{"compound": "trigonal NiAgCu2Al6", "space_group": "P3m1, #156", "method": "PET-OMat-S (machine-learned potential)", "polycrystalline shear modulus in the Voigt-Reuss-Hill approximation [GPa]": 51.82, "Young's modulus (Voigt–Reuss–Hill average) [GPa]": 133.5, "elastic stiffness constant C11 [GPa]": 174.0, "elastic stiffness constant C12 [GPa]": 81.52, "elastic stiffness constant C13 [GPa]": 53.77, "elastic stiffness constant C33 [GPa]": 221.3}
{"compound": "orthorhombic KRbGeI4", "space_group": "Cmcm, #63", "method": "PET-MAD-S 1.6+D3(BJ) (machine-learned potential)", "polycrystalline shear modulus in the Voigt-Reuss-Hill approximation [GPa]": 6.74, "Young's modulus (Voigt–Reuss–Hill average) [GPa]": 17.64, "maximum zone-centre phonon frequency ω_max of the modelled cell [cm-1]": 153.8, "Hill-averaged Poisson ratio": 0.308, "longitudinal sound velocity vl (polycrystalline) [km s⁻¹]": 2.498, "transverse elastic wave velocity in the polycrystal [km s⁻¹]": 1.317}
{"compound": "tetragonal WRh2Cu", "space_group": "I4/mmm, #139", "method": "PET-OMAD-S (machine-learned potential)", "polycrystalline shear modulus in the Voigt-Reuss-Hill approximation [GPa]": 108.0, "Young's modulus (Voigt–Reuss–Hill average) [GPa]": 285.5, "elastic stiffness constant C11 [GPa]": 358.4, "elastic stiffness constant C12 [GPa]": 208.3, "elastic stiffness constant C13 [GPa]": 218.6, "elastic stiffness constant C33 [GPa]": 392.4}
{"compound": "rhombohedral Ga6AlN7", "space_group": "R3m, #160", "method": "MACE-MPA-0 (machine-learned potential)", "polycrystalline shear modulus in the Voigt-Reuss-Hill approximation [GPa]": 98.30, "Young's modulus (Voigt–Reuss–Hill average) [GPa]": 243.7, "elastic stiffness constant C11 [GPa]": 322.4, "elastic stiffness constant C12 [GPa]": 88.68, "elastic stiffness constant C13 [GPa]": 55.95, "elastic stiffness constant C33 [GPa]": 357.9}
{"compound": "tetragonal Zr3Ti2Zn", "space_group": "P4/mmm, #123", "method": "PET-MAD-S 1.6 (machine-learned potential)", "polycrystalline shear modulus in the Voigt-Reuss-Hill approximation [GPa]": 27.01, "Young's modulus (Voigt–Reuss–Hill average) [GPa]": 73.47, "elastic stiffness constant C11 [GPa]": 127.7, "elastic stiffness constant C12 [GPa]": 57.59, "elastic stiffness constant C13 [GPa]": 80.03, "elastic stiffness constant C33 [GPa]": 96.87}
{"compound": "orthorhombic Fe2Pt3Al", "space_group": "Cmmm, #65", "method": "EAM (force field)", "polycrystalline shear modulus in the Voigt-Reuss-Hill approximation [GPa]": 58.43, "Young's modulus (Voigt–Reuss–Hill average) [GPa]": 160.3, "Hill-averaged Poisson ratio": 0.372, "longitudinal sound velocity vl (polycrystalline) [km s⁻¹]": 4.401, "transverse elastic wave velocity in the polycrystal [km s⁻¹]": 1.986, "Debye temperature derived from elastic moduli [K]": 279.9}
{"compound": "monoclinic Ir7NiSn4", "space_group": "C2/m, #12", "method": "SevenNet-l3i5 (machine-learned potential)", "polycrystalline shear modulus in the Voigt-Reuss-Hill approximation [GPa]": 50.07, "Young's modulus (Voigt–Reuss–Hill average) [GPa]": 138.5, "maximum zone-centre phonon frequency ω_max of the modelled cell [cm-1]": 225.9, "Hill-averaged Poisson ratio": 0.383, "longitudinal sound velocity vl (polycrystalline) [km s⁻¹]": 4.067, "transverse elastic wave velocity in the polycrystal [km s⁻¹]": 1.772}
{"compound": "Ag2CuPS4", "space_group": "I-4", "method": "PET-OMAD-S+D3(BJ) (machine-learned potential)", "polycrystalline shear modulus in the Voigt-Reuss-Hill approximation [GPa]": 13.50, "Young's modulus (Voigt–Reuss–Hill average) [GPa]": 38.39, "elastic stiffness constant C11 [GPa]": 103.8, "elastic stiffness constant C12 [GPa]": 81.91, "elastic stiffness constant C13 [GPa]": 72.39, "elastic stiffness constant C33 [GPa]": 84.34}
{"compound": "orthorhombic Ba2Sr3Au2O8", "space_group": "Fmm2, #42", "method": "SevenNet-l3i5+D3(BJ) (machine-learned potential)", "polycrystalline shear modulus in the Voigt-Reuss-Hill approximation [GPa]": 32.58, "Young's modulus (Voigt–Reuss–Hill average) [GPa]": 86.63, "maximum zone-centre phonon frequency ω_max of the modelled cell [cm-1]": 550.7, "alloy formation enthalpy from the I4/mmm parent compounds Ba5Au2O8 and Sr5Au2O8 [meV atom⁻¹]": 2.674, "Hill-averaged Poisson ratio": 0.329, "longitudinal sound velocity vl (polycrystalline) [km s⁻¹]": 4.214}
{"compound": "monoclinic La3YNi4O10", "space_group": "Pm, #6", "method": "r2SCAN", "polycrystalline shear modulus in the Voigt-Reuss-Hill approximation [GPa]": 61.02, "Young's modulus (Voigt–Reuss–Hill average) [GPa]": 160.6, "alloy formation enthalpy from the P42/m parent compounds La2Ni2O5 and Y2Ni2O5 [meV atom⁻¹]": 7.572, "Hill-averaged Poisson ratio": 0.316, "longitudinal sound velocity vl (polycrystalline) [km s⁻¹]": 5.890, "transverse elastic wave velocity in the polycrystal [km s⁻¹]": 3.056}
{"compound": "tetragonal AgCuAl3", "space_group": "I4mm, #107", "method": "EAM (force field)", "polycrystalline shear modulus in the Voigt-Reuss-Hill approximation [GPa]": 33.08, "Young's modulus (Voigt–Reuss–Hill average) [GPa]": 89.57, "elastic stiffness constant C11 [GPa]": 165.9, "elastic stiffness constant C12 [GPa]": 70.96, "elastic stiffness constant C13 [GPa]": 86.94, "elastic stiffness constant C33 [GPa]": 111.8}
{"compound": "monoclinic Y2TaNbN4O2", "space_group": "C2, #5", "method": "MACE-MPA-0+D3(BJ) (machine-learned potential)", "polycrystalline shear modulus in the Voigt-Reuss-Hill approximation [GPa]": 84.17, "Young's modulus (Voigt–Reuss–Hill average) [GPa]": 220.3, "maximum zone-centre phonon frequency ω_max of the modelled cell [cm-1]": 891.5, "alloy formation enthalpy from the Ima2 parent compounds YTaN2O and YNbN2O [meV atom⁻¹]": 1.793, "Hill-averaged Poisson ratio": 0.309, "longitudinal sound velocity vl (polycrystalline) [km s⁻¹]": 6.533}
{"compound": "ilmenite-type ZnGeO3", "method": "rigid-ion Morse (force field)", "polycrystalline shear modulus in the Voigt-Reuss-Hill approximation [GPa]": 88.42, "Young's modulus (Voigt–Reuss–Hill average) [GPa]": 229.9, "elastic stiffness constant C11 [GPa]": 388.3, "elastic stiffness constant C12 [GPa]": 150.3, "elastic stiffness constant C13 [GPa]": 88.70, "elastic stiffness constant C33 [GPa]": 317.1}
{"compound": "orthorhombic Ca4ZnCdN4", "space_group": "Cmmm, #65", "method": "vdW-DF-C09", "polycrystalline shear modulus in the Voigt-Reuss-Hill approximation [GPa]": 49.45, "Young's modulus (Voigt–Reuss–Hill average) [GPa]": 125.0, "maximum zone-centre phonon frequency ω_max of the modelled cell [cm-1]": 630.2, "alloy formation enthalpy from the I4/mmm parent compounds Ca2ZnN2 and Ca2CdN2 [meV atom⁻¹]": 6.699, "Hill-averaged Poisson ratio": 0.264, "longitudinal sound velocity vl (polycrystalline) [km s⁻¹]": 6.178}
{"compound": "Sr3CaO4", "space_group": "Pm-3m", "method": "LDA", "polycrystalline shear modulus in the Voigt-Reuss-Hill approximation [GPa]": 67.56, "Young's modulus (Voigt–Reuss–Hill average) [GPa]": 167.8, "elastic stiffness constant C11 [GPa]": 217.7, "elastic stiffness constant C12 [GPa]": 53.95, "elastic stiffness constant C44 [GPa]": 59.42, "Hill-averaged Poisson ratio": 0.242}
{"compound": "rhombohedral Fe2Sb3", "space_group": "R-3c, #167", "method": "PET-OMat-S (machine-learned potential)", "polycrystalline shear modulus in the Voigt-Reuss-Hill approximation [GPa]": 38.70, "Young's modulus (Voigt–Reuss–Hill average) [GPa]": 103.7, "elastic stiffness constant C11 [GPa]": 142.2, "elastic stiffness constant C12 [GPa]": 98.32, "elastic stiffness constant C13 [GPa]": 92.52, "elastic stiffness constant C33 [GPa]": 127.5}
{"compound": "orthorhombic Sc2SbSe", "space_group": "Pnma, #62", "method": "PET-OMat-S (machine-learned potential)", "polycrystalline shear modulus in the Voigt-Reuss-Hill approximation [GPa]": 40.75, "Young's modulus (Voigt–Reuss–Hill average) [GPa]": 102.3, "Hill-averaged Poisson ratio": 0.256, "longitudinal sound velocity vl (polycrystalline) [km s⁻¹]": 4.928, "transverse elastic wave velocity in the polycrystal [km s⁻¹]": 2.824, "Debye temperature derived from elastic moduli [K]": 325.6}
{"compound": "V2Se3", "space_group": "P-1", "method": "PET-OMat-S (machine-learned potential)", "remark": "not the ground state", "polycrystalline shear modulus in the Voigt-Reuss-Hill approximation [GPa]": 38.36, "Young's modulus (Voigt–Reuss–Hill average) [GPa]": 83.11, "Hill-averaged Poisson ratio": 0.083, "longitudinal sound velocity vl (polycrystalline) [km s⁻¹]": 3.761, "transverse elastic wave velocity in the polycrystal [km s⁻¹]": 2.536, "Debye temperature derived from elastic moduli [K]": 309.6}
{"compound": "tetragonal Mn4Al3Zn", "space_group": "I4/mmm, #139", "method": "MACE-MPA-0 (machine-learned potential)", "polycrystalline shear modulus in the Voigt-Reuss-Hill approximation [GPa]": 76.25, "Young's modulus (Voigt–Reuss–Hill average) [GPa]": 192.7, "maximum zone-centre phonon frequency ω_max of the modelled cell [cm-1]": 306.9, "alloy formation enthalpy from the P4/mmm parent compounds MnAl and MnZn [meV atom⁻¹]": 0.020, "Hill-averaged Poisson ratio": 0.264, "longitudinal sound velocity vl (polycrystalline) [km s⁻¹]": 6.464}
{"compound": "rhombohedral Pt2AuCu", "space_group": "R-3m, #166", "method": "PET-OMAD-S (machine-learned potential)", "polycrystalline shear modulus in the Voigt-Reuss-Hill approximation [GPa]": 56.03, "Young's modulus (Voigt–Reuss–Hill average) [GPa]": 154.3, "elastic stiffness constant C11 [GPa]": 343.2, "elastic stiffness constant C12 [GPa]": 172.4, "elastic stiffness constant C13 [GPa]": 147.1, "elastic stiffness constant C33 [GPa]": 283.4}
{"compound": "rhombohedral BaSr2La4O9", "space_group": "R3, #146", "method": "MACE-MPA-0 (machine-learned potential)", "polycrystalline shear modulus in the Voigt-Reuss-Hill approximation [GPa]": 21.90, "Young's modulus (Voigt–Reuss–Hill average) [GPa]": 60.47, "elastic stiffness constant C11 [GPa]": 140.4, "elastic stiffness constant C12 [GPa]": 76.37, "elastic stiffness constant C13 [GPa]": 45.37, "elastic stiffness constant C33 [GPa]": 146.3}
{"compound": "MnCuGa", "space_group": "P-6m2", "method": "PET-OMat-S (machine-learned potential)", "polycrystalline shear modulus in the Voigt-Reuss-Hill approximation [GPa]": 55.95, "Young's modulus (Voigt–Reuss–Hill average) [GPa]": 141.7, "elastic stiffness constant C11 [GPa]": 204.2, "elastic stiffness constant C12 [GPa]": 84.94, "elastic stiffness constant C13 [GPa]": 44.56, "elastic stiffness constant C33 [GPa]": 167.3}
{"compound": "tetragonal Cs2RbTcO4", "space_group": "I-42m, #121", "method": "SG4", "polycrystalline shear modulus in the Voigt-Reuss-Hill approximation [GPa]": 8.76, "Young's modulus (Voigt–Reuss–Hill average) [GPa]": 23.46, "elastic stiffness constant C11 [GPa]": 53.01, "elastic stiffness constant C12 [GPa]": 19.61, "elastic stiffness constant C13 [GPa]": 21.12, "elastic stiffness constant C33 [GPa]": 20.98}
{"compound": "Ti6BSb2", "space_group": "P-62m", "method": "PET-OMat-S (machine-learned potential)", "polycrystalline shear modulus in the Voigt-Reuss-Hill approximation [GPa]": 68.05, "Young's modulus (Voigt–Reuss–Hill average) [GPa]": 171.7, "elastic stiffness constant C11 [GPa]": 214.2, "elastic stiffness constant C12 [GPa]": 90.68, "elastic stiffness constant C13 [GPa]": 76.94, "elastic stiffness constant C33 [GPa]": 173.0}
{"compound": "triclinic RbSnTe2S", "space_group": "P-1, #2", "method": "PET-MAD-S 1.6 (machine-learned potential)", "polycrystalline shear modulus in the Voigt-Reuss-Hill approximation [GPa]": 5.49, "Young's modulus (Voigt–Reuss–Hill average) [GPa]": 14.34, "Hill-averaged Poisson ratio": 0.307, "longitudinal sound velocity vl (polycrystalline) [km s⁻¹]": 2.123, "transverse elastic wave velocity in the polycrystal [km s⁻¹]": 1.120, "Debye temperature derived from elastic moduli [K]": 111.5}
{"compound": "orthorhombic Sc8As2SeS5", "space_group": "Immm, #71", "method": "PET-OMAD-S (machine-learned potential)", "polycrystalline shear modulus in the Voigt-Reuss-Hill approximation [GPa]": 55.43, "Young's modulus (Voigt–Reuss–Hill average) [GPa]": 139.7, "maximum zone-centre phonon frequency ω_max of the modelled cell [cm-1]": 310.2, "alloy formation enthalpy from the Cmmm parent compounds Sc4AsSe3 and Sc4AsS3 [meV atom⁻¹]": 7.669, "Hill-averaged Poisson ratio": 0.260, "longitudinal sound velocity vl (polycrystalline) [km s⁻¹]": 6.310}
{"compound": "orthorhombic MgNi5", "space_group": "Cmmm, #65", "method": "PET-OMat-S (machine-learned potential)", "polycrystalline shear modulus in the Voigt-Reuss-Hill approximation [GPa]": 74.37, "Young's modulus (Voigt–Reuss–Hill average) [GPa]": 192.3, "Hill-averaged Poisson ratio": 0.293, "longitudinal sound velocity vl (polycrystalline) [km s⁻¹]": 5.778, "transverse elastic wave velocity in the polycrystal [km s⁻¹]": 3.127, "Debye temperature derived from elastic moduli [K]": 459.5}
{"compound": "monoclinic Cd2SiF8", "space_group": "C2/m, #12", "method": "PET-MAD-S 1.6+D3(BJ) (machine-learned potential)", "polycrystalline shear modulus in the Voigt-Reuss-Hill approximation [GPa]": 18.64, "Young's modulus (Voigt–Reuss–Hill average) [GPa]": 51.43, "maximum zone-centre phonon frequency ω_max of the modelled cell [cm-1]": 757.2, "Hill-averaged Poisson ratio": 0.380, "longitudinal sound velocity vl (polycrystalline) [km s⁻¹]": 4.410, "transverse elastic wave velocity in the polycrystal [km s⁻¹]": 1.942}
{"compound": "tetragonal Nb3MoRu2", "space_group": "P4/mmm, #123", "method": "PET-OMat-S (machine-learned potential)", "polycrystalline shear modulus in the Voigt-Reuss-Hill approximation [GPa]": 71.30, "Young's modulus (Voigt–Reuss–Hill average) [GPa]": 192.9, "elastic stiffness constant C11 [GPa]": 314.3, "elastic stiffness constant C12 [GPa]": 180.9, "elastic stiffness constant C13 [GPa]": 157.6, "elastic stiffness constant C33 [GPa]": 348.4}
{"compound": "Ta4MoW3N4", "space_group": "I4mm", "method": "PET-OMat-S (machine-learned potential)", "polycrystalline shear modulus in the Voigt-Reuss-Hill approximation [GPa]": 158.1, "Young's modulus (Voigt–Reuss–Hill average) [GPa]": 405.9, "maximum zone-centre phonon frequency ω_max of the modelled cell [cm-1]": 608.6, "alloy formation enthalpy from the P4/nmm parent compounds TaMoN and TaWN [meV atom⁻¹]": -1.161, "Hill-averaged Poisson ratio": 0.284, "longitudinal sound velocity vl (polycrystalline) [km s⁻¹]": 5.787}
{"compound": "monoclinic CsKSr2STe2", "space_group": "Cm, #8", "method": "PET-MAD-S 1.6 (machine-learned potential)", "polycrystalline shear modulus in the Voigt-Reuss-Hill approximation [GPa]": 6.86, "Young's modulus (Voigt–Reuss–Hill average) [GPa]": 18.52, "maximum zone-centre phonon frequency ω_max of the modelled cell [cm-1]": 261.5, "Hill-averaged Poisson ratio": 0.350, "longitudinal sound velocity vl (polycrystalline) [km s⁻¹]": 2.809, "transverse elastic wave velocity in the polycrystal [km s⁻¹]": 1.350}
{"compound": "PdRhSe3", "space_group": "R-3", "method": "PET-OMAD-S (machine-learned potential)", "polycrystalline shear modulus in the Voigt-Reuss-Hill approximation [GPa]": 32.01, "Young's modulus (Voigt–Reuss–Hill average) [GPa]": 87.83, "elastic stiffness constant C11 [GPa]": 172.3, "elastic stiffness constant C12 [GPa]": 102.5, "elastic stiffness constant C13 [GPa]": 99.85, "elastic stiffness constant C33 [GPa]": 115.2}